Calculated properties

When gaseous Ca(OEt)2 is calculated with PBE0-D3(BJ), the d(Ca-O), centre to ligand is 2.025 angstrom, the q_IAO of the central Ca is 1.90 e and the Bader partial charge on the Ca centre is 1.63 e.
We ran ωB97X-D3(BJ) on gaseous Ca(O2CH)⁺ (singlet, cation of: (formato)calcium) and found that its r(Ca-O) (center to ligand) is 2.166 angstrom and its O-Ca-O bond angle is 61 °.
We ran PBE0-D3(BJ) on gaseous Ca(OAc)2 and found that its d(Ca-O), centre to ligand is 2.265 angstrom, its q_IAO of the central Ca is 1.81 e and its Bader partial charge on the Ca centre is 1.66 e.
When gaseous Ca(OH)2⁻ (doublet, anion of: dihydroxocalcium) is calculated with ωB97X-D3(BJ), the r(Ca-O) (center to ligand) is 2.070 angstrom and the O-Ca-O bond angle is 127 °.